Computed values

| formula | space group | theory | volume-normalized absorption cross section of a small nanosphere in water (400–700 nm) [μm²/μm³] | volume-normalized absorption cross section of a small nanosphere in water (700–1350 nm) [μm²/μm³] |
|---|---|---|---|---|
| Sc₂NiAl | Pmm2 | r2SCAN | 14 | 7.1 |
| LaRhGeSi | P21/m | r2SCAN | 14 | 5.9 |
| TiVMn₂ | P4/mmm | r2SCAN | 12 | 5.4 |
| Hf3PtC | Cmcm | r2SCAN | 20 | 4.8 |
| ZrPdSi | P2₁/m | r2SCAN | 12 | 3.5 |
| Y2RhGa | P21/m | r2SCAN | 21 | 6.2 |
| Au₄Zn₅Al | C2/m | r2SCAN | 11 | 2.0 |
| ordered CuTe₀.₅S₀.₅ | P4̄m2 | r2SCAN | 51 | 4.2 |
| TaPdPt3 | C2/c | r2SCAN | 9.4 | 4.4 |
| LaAu₄In₅ | C2/m | r2SCAN | 16 | 4.1 |
| Sc₆NiSe₂ | P6̄2m | r2SCAN | 20 | 5.9 |
| PdN₂Se | Cmcm | r2SCAN+rVV10 | 21 | 8.0 |
| Pd₆Cu₅Bi | Cmmm | r2SCAN | 19 | 4.8 |
| Sc₂BiO | P4/nmm | r2SCAN | 13 | 8.4 |
| Ti₂MnRu | Fm3̄m | r2SCAN | 9.5 | 4.7 |
| Zr₃NiO | Cmcm | r2SCAN | 15 | 5.0 |
| CaIrGaAl | C2/m | r2SCAN | 23 | 6.0 |
| LiDyGe | P6̄2m | r2SCAN | 12 | 3.2 |
| Hf₃Cu₂Al₄ | C2/m | r2SCAN | 14 | 5.7 |
| LaSc₂Mg | P4mm | r2SCAN | 22 | 4.9 |
| AuZn₂Sn | Cm | r2SCAN | 11 | 2.7 |
| Sc₃Ag₄Si₄ | Immm | r2SCAN | 16 | 6.3 |
| W₄B₃ | C2/m | r2SCAN | 17 | 3.8 |
| SrAgGa3 | I4mm | r2SCAN | 17 | 5.4 |